Compound, System, Method, Remark, Reactive adsorption energy E_ads vs. gas-phase adsorbate (more negative = stronger binding) [eV]
AlCl₃ on clean monoclinic HfO₂(001), "coverage 0.95 per nm², reacted: split into AlCl2 (on Hf and O) and Cl (on Hf), 1 Al-Cl bond opened", ωB97M-V//r2SCAN+rVV10, "not checked against measurements; counts from the monomer, though the vapour can be largely dimers; the surface is metastable, as it has a lower form; other products may be lower", -5.13
"HBr adsorbed on bare Si(100), with buckled dimers (p(2×2))", "coverage 0.85 per nm², reacted: split into Br (on Si) and H (on Si), 1 Br-H bond opened", r2SCAN+rVV10, this method missed its lab check, -3.00
atomic H adsorbed on α-cristobalite SiO2(101) with 4.9 Si-H per nm², "coverage 0.61 per nm², reacted: H2 (with H from the surface, unbound)", ωB97M-V//r2SCAN+rVV10, not checked against measurements; other products may be lower, -0.24
"HCl on a (2×2)-O overlayer at hcp hollows on Ru(0001), θ_O = 1/4 ML", "coverage 0.99 per nm², reacted: split into Cl (on Ru) and H (on Ru), 1 Cl-H bond opened", r2SCAN+rVV10, not checked against measurements; other products may be lower, -1.74
NbCl₅ precursor or reactant on an unpassivated α-Al₂O₃(0001) surface, "coverage 0.73 per nm², reacted: split into NbCl4 (on Al and O) and Cl (on Al), 1 Nb-Cl bond opened", ωB97M-V//r2SCAN+rVV10, not checked against measurements; other products may be lower, -3.69
"(benzene)(1,3-cyclohexadiene)ruthenium adsorbed on Si0.5Ge0.5(100)-(2×1), with one H on each dimer atom", "coverage 0.82 per nm², reacted: RuC12H15 (with H from the surface, on Si), 3 Ru-C bonds opened", ωB97M-V//r2SCAN+rVV10, not checked against measurements; one random arrangement of the alloy; other products may be lower, -0.54
"EtNH2 adsorbed on hydroxylated anatase TiO2(001), with 4.7 terminal OH per nm²", "coverage 0.78 per nm², reacted: C2H8N (with H from the surface, unbound)", rev-vdW-DF2//r2SCAN+rVV10, not checked against measurements; the real surface's reconstruction is left out; other products may be lower, -1.27
"adsorbed HBr on the NH-terminated TiN(111) surface, with NH groups occupying all of the next N positions", "coverage 1.08 per nm², reacted: split into Br (unbound) and H (on N), 1 Br-H bond opened", rev-vdW-DF2, not checked against measurements; an idealized termination; other products may be lower, -0.89